Simulation summary

* AlBe<sub>3</sub>N<sub>3</sub> [P6<sub>3</sub>/mmc]: r²SCAN G-modulus 201 GPa, modulus of elasticity in tension 471 GPa
* orthorhombic BeAg11Mg4 [Amm2, no. 38]: r²SCAN G-modulus 26 GPa, modulus of elasticity in tension 70 GPa
* In<sub>2</sub>SeS<sub>2</sub> [Fddd]: r²SCAN G-modulus 28 GPa, modulus of elasticity in tension 72 GPa
* PaInN<sub>2</sub> [R-3m]: r²SCAN G-modulus 29 GPa, modulus of elasticity in tension 80 GPa
* In<sub>8</sub>Sc<sub>7</sub>CaTe<sub>16</sub> [C2/m]: r²SCAN+rVV10 G-modulus 25 GPa, modulus of elasticity in tension 61 GPa
* Rh<sub>4</sub>NbTe [I4/mmm]: r²SCAN G-modulus 46 GPa, modulus of elasticity in tension 111 GPa
* Nb<sub>2</sub>CP MAX phase: r²SCAN G-modulus 148 GPa, modulus of elasticity in tension 366 GPa
* GaBiCs<sub>2</sub>GeSe<sub>3</sub> [P-1]: GGA-PBEsol G-modulus 5 GPa, modulus of elasticity in tension 14 GPa
* NbHfMg<sub>3</sub>La<sub>3</sub>O<sub>12</sub> [Ia-3]: r²SCAN G-modulus 73 GPa, modulus of elasticity in tension 186 GPa
* Ba<sub>4</sub>NaB<sub>3</sub>N<sub>6</sub> [Im-3m]: GGA-PBEsol G-modulus 32 GPa, modulus of elasticity in tension 83 GPa
* Ta<sub>9</sub>HfO<sub>25</sub> [P-1]: r²SCAN G-modulus 71 GPa, modulus of elasticity in tension 179 GPa
* Ti<sub>4</sub>C<sub>3</sub>N [R-3m]: r²SCAN G-modulus 211 GPa, modulus of elasticity in tension 502 GPa
* BeNi<sub>4</sub>Ta [P4/nmm]: r²SCAN G-modulus 113 GPa, modulus of elasticity in tension 291 GPa
* WLa<sub>2</sub>O<sub>6</sub> [Ccce]: r²SCAN G-modulus 48 GPa, modulus of elasticity in tension 124 GPa
* Nb<sub>9</sub>B<sub>2</sub>N<sub>8</sub> [P-6m2]: r²SCAN G-modulus 220 GPa, modulus of elasticity in tension 538 GPa
* Ti<sub>2</sub>GeN [P6<sub>3</sub>/mmc]: r²SCAN G-modulus 93 GPa, modulus of elasticity in tension 239 GPa
* KLaZn2Sb2O [P4/nmm]: r²SCAN+rVV10 G-modulus 20 GPa, modulus of elasticity in tension 51 GPa
* CdSHBr [P6<sub>3</sub>mc]: r²SCAN+rVV10 G-modulus 9 GPa, modulus of elasticity in tension 24 GPa
* ScZr2Rh2 [I4/mmm]: r²SCAN G-modulus 52 GPa, modulus of elasticity in tension 140 GPa
* CoWP [Pnma]: r²SCAN+rVV10 G-modulus 132 GPa, modulus of elasticity in tension 346 GPa
* MnCaSi [P4/nmm]: r²SCAN G-modulus 46 GPa, modulus of elasticity in tension 108 GPa
* Sc4Ir3Hg2 [R-3m]: r²SCAN G-modulus 30 GPa, modulus of elasticity in tension 83 GPa
* MgIr2O4 [Fd-3m]: r²SCAN G-modulus 46 GPa, modulus of elasticity in tension 128 GPa
* LaCa<sub>2</sub>PI<sub>4</sub> [P3m1]: r²SCAN G-modulus 8 GPa, modulus of elasticity in tension 20 GPa